Calculated properties

[DFT (PBEsol)] Al₂BaPt [R3̄m]: elastic constant C13 = 22.48 GPa, elastic constant C33 = 89.79 GPa, elastic constant C44 = 19.66 GPa, Drude plasma energy (mean over directions) = 4.807 eV, Drude plasma energy (in the basal plane) = 5.586 eV, Drude plasma energy (along c) = 2.628 eV
[DFT (PBEsol)] Au₂CuIn [P4/mmm]: elastic constant C13 = 135.8 GPa, elastic constant C33 = 158.8 GPa, elastic constant C44 = 49.03 GPa, Poisson's ratio (Hill average) = 0.413, longitudinal speed of sound in a polycrystal = 3.459 km/s, transverse speed of sound in a polycrystal = 1.335 km/s
[HSE06 hybrid DFT] GaGeP [P3m1]: elastic constant C13 = 34.12 GPa, elastic constant C33 = 178.0 GPa, elastic constant C44 = 50.30 GPa, Poisson's ratio (Hill average) = 0.218, Vickers hardness (empirical estimate) = 8.492 GPa, longitudinal speed of sound in a polycrystal = 5.882 km/s
[DFT (PBEsol)] BaP₂Zr [R3̄m]: elastic constant C13 = 56.33 GPa, elastic constant C33 = 153.3 GPa, elastic constant C44 = 62.95 GPa, Poisson's ratio (Hill average) = 0.256, longitudinal speed of sound in a polycrystal = 5.190 km/s, transverse speed of sound in a polycrystal = 2.972 km/s
[DFT (PBEsol)] AlInTi₂ [P4/mmm]: elastic constant C13 = 75.57 GPa, elastic constant C33 = 183.0 GPa, elastic constant C44 = 93.41 GPa, Drude plasma energy (mean over directions) = 4.049 eV, Drude plasma energy (in the basal plane) = 4.697 eV, Drude plasma energy (along c) = 2.249 eV
[DFT (PBEsol)] Ba2Ag [I4/mmm]: elastic constant C13 = 9.30 GPa, elastic constant C33 = 26.93 GPa, elastic constant C44 = 9.31 GPa, Drude plasma energy (mean over directions) = 3.391 eV, Drude plasma energy (in the basal plane) = 3.530 eV, Drude plasma energy (along c) = 3.094 eV
[DFT (PBEsol)] HSbSr₂ [P4/nmm]: elastic constant C13 = 13.86 GPa, elastic constant C33 = 102.0 GPa, elastic constant C44 = 22.84 GPa, Poisson's ratio (Hill average) = 0.201, longitudinal speed of sound in a polycrystal = 4.029 km/s, transverse speed of sound in a polycrystal = 2.464 km/s
[r2SCAN meta-GGA] scandium monotelluride [P6̄m2]: elastic constant C13 = 42.47 GPa, elastic constant C33 = 163.7 GPa, elastic constant C44 = 56.04 GPa, Poisson's ratio (Hill average) = 0.228, longitudinal speed of sound in a polycrystal = 4.769 km/s, transverse speed of sound in a polycrystal = 2.832 km/s
[DFT (PBEsol)] Ir₂VZn [P4/mmm]: elastic constant C13 = 214.6 GPa, elastic constant C33 = 290.9 GPa, elastic constant C44 = 138.5 GPa, Poisson's ratio (Hill average) = 0.318, longitudinal speed of sound in a polycrystal = 5.039 km/s, transverse speed of sound in a polycrystal = 2.602 km/s
[DFT (PBEsol)] Br₄CsGeRb [I4mm]: elastic constant C13 = 8.21 GPa, elastic constant C33 = 34.03 GPa, elastic constant C44 = 3.96 GPa, Poisson's ratio (Hill average) = 0.311, longitudinal speed of sound in a polycrystal = 2.684 km/s, transverse speed of sound in a polycrystal = 1.406 km/s
[DFT-LDA] Sc2SeTe [R-3m]: elastic constant C13 = 64.60 GPa, elastic constant C33 = 134.9 GPa, elastic constant C44 = 66.80 GPa, Poisson's ratio (Hill average) = 0.282, longitudinal speed of sound in a polycrystal = 5.003 km/s, transverse speed of sound in a polycrystal = 2.757 km/s
[PBEsol+U] BaHfLi₂O₄ [I4̄2m]: elastic constant C13 = 41.78 GPa, elastic constant C33 = 110.1 GPa, elastic constant C44 = 18.78 GPa, Poisson's ratio (Hill average) = 0.328, longitudinal speed of sound in a polycrystal = 4.384 km/s, transverse speed of sound in a polycrystal = 2.218 km/s
[DFT (PBEsol)] BaGaPtSr [R3m]: elastic constant C13 = 8.88 GPa, elastic constant C33 = 18.05 GPa, elastic constant C44 = 3.95 GPa, Drude plasma energy (mean over directions) = 3.204 eV, Drude plasma energy (in the basal plane) = 3.423 eV, Drude plasma energy (along c) = 2.713 eV
[DFT (PBEsol)] AsCsMg [P4/nmm]: elastic constant C13 = 12.21 GPa, elastic constant C33 = 23.83 GPa, elastic constant C44 = 12.61 GPa, Poisson's ratio (Hill average) = 0.193, longitudinal speed of sound in a polycrystal = 3.186 km/s, transverse speed of sound in a polycrystal = 1.965 km/s
[DFT (PBEsol)] GaRhV [I4mm]: elastic constant C13 = 189.9 GPa, elastic constant C33 = 218.3 GPa, elastic constant C44 = 130.3 GPa, Drude plasma energy (mean over directions) = 3.803 eV, Drude plasma energy (in the basal plane) = 3.259 eV, Drude plasma energy (along c) = 4.706 eV
[DFT (PBEsol)] Cl₄CuLi₃ [R3m]: elastic constant C13 = 21.53 GPa, elastic constant C33 = 48.67 GPa, elastic constant C44 = 7.02 GPa, Poisson's ratio (Hill average) = 0.373, longitudinal speed of sound in a polycrystal = 4.293 km/s, transverse speed of sound in a polycrystal = 1.932 km/s